Compound  Symmetry  System  Theory  Remark  Result
beta-Ga$_{2}$O$_{3}$  -  carbon at the oxygen position (C$_{O}$), 3-fold Ga-coordinated O site, mean distance 1.91 Å, total magnetic moment 1 μB for q = +3 and 0 μB for q = +2, metastable configuration for q = +2  HSE06 hybrid DFT  it has rearranged away from the named sites; one charge is never the lowest (negative U); the host also self-traps holes; such energies were too low in their lab check  vertical emission energy if radiative (hole capture at charge +2) 0.94 eV; vertical photoionization energy (hole release from charge +3) 4.15 eV
amorphous indium gallium zinc oxide with an atomic ratio of In:Ga:Zn = 1:3:6  -  In atom (neighbours O at 2.03, 2.05, 2.13, 2.42, 2.47 and 2.49 Å; nearest metal Zn at 3.19 Å), non-defective cell, melt-quench realization 4  r2SCAN ΔSCF  not checked against measurements; a learned potential made the glass  core-level In 3d binding-energy shift (relative to its element's mean in the defect-free film) 0.23 eV
pair of neutral Sr and I atoms in vacuum  -  lowest-lying state found, measured from the free-atom dissociation limit  scalar-relativistic Hartree-Fock  not checked against measurements  interaction energy (0.35 Å apart) 8012.4 eV; interaction energy (0.4 Å apart) 5510.7 eV; interaction energy (0.45 Å apart) 3931.3 eV; interaction energy (0.5 Å apart) 2911.3 eV; interaction energy (0.6 Å apart) 1703.9 eV; interaction energy (0.7 Å apart) 1022.5 eV
cubic cobalt silicide CoSi$_{2}$  Fm$\bar{3}$m  boron at the cobalt position (B$_{Co}$)  r2SCAN + defect scattering theory  not checked against measurements  residual resistivity in the dilute limit 8.51 μΩ cm per at.%
electron-induced heterolytic cleavage CH$_{2}$FI → CH$_{2}$I⁺ + F⁻ in the gas phase  -  -  CCSD(T)//ωB97X-D3(BJ)  not checked against measurements  thermochemical threshold energy at 0 K 9.47 eV
the 180° domain wall on (10-10) in wurtzite AlN  -  the zigzag inversion boundary IDB*, at -4% biaxial strain across the polar axis  r2SCAN+rVV10  -  mean bond length of Al (inside a domain) 1.851 Å; mean bond length of Al (at the wall) 1.840 Å; mean bond length of Al (at the moving wall's transition state) 1.832 Å
reaction chain-C6* → 2 CCC* on Ru/Si-terminated CsCl-type RuSi(110)  -  chain-C6: a chain of bare carbon atoms  rev-vdW-DF2  -  C-C distance in the transition state (breaking bond) 2.10 Å; magnitude of the transition state's imaginary frequency (rigid slab) 282 cm-1; net Bader charge on the adsorbate in the transition state -3.59 e; zero-point correction to the forward barrier -0.05 eV
the aqueous cleavage of the Ge-O bond of Ge(OH)3-OGe(OH)3 (a cluster model of GeO2) by two HF  -  3 further explicit waters, etchant at 1 mol/L, its parts already together, associative path  B3LYP-D4/C-PCM  this method missed its lab check  Gibbs energy rise at 25 °C (between the two points that set ωB97M-V's barrier) 26.7 kJ/mol
PH$_{2}$* → PH* + H* on Al/Co-terminated CoAl(110)  -  -  r2SCAN+rVV10//rev-vdW-DF2  not checked against measurements; the slab's lower magnetic state isn't used  reaction energy (each species adsorbed separately) -0.41 eV
single Ir adatom on the Ir_0.75Mo_0.25 surface alloy on Ir(111) (alloyed in the top layer only)  -  -  DFT (PBEsol)  not checked against measurements; the added element's arrangement is assumed  hopping diffusion barrier in the easiest direction 0.864 eV
Mo(NMe2)4 adsorbed on amorphous SiO2 with 4.1 Si-CH3 per nm²  -  coverage 0.69 per nm², intact  r2SCAN+rVV10  not checked against measurements; one small patch, and a learned potential made the glass  adsorption energy (negative if bound) -0.67 eV
solid W(C11H19N2)2(NtBu)2 (C11H19N2 has SMILES CC(C)(C)c1cc(C(C)(C)C)[n-]n1)  -  molecular crystal, space group P21/c, Z = 4 in the primitive cell  r2SCAN+rVV10//rev-vdW-DF2  the same calculation in rev-vdW-DF2 missed its lab check on differences between like compounds  static sublimation energy (no vibrations) 153.6 kJ/mol; sublimation enthalpy at 298 K (estimated as the static energy minus 2RT) 148.7 kJ/mol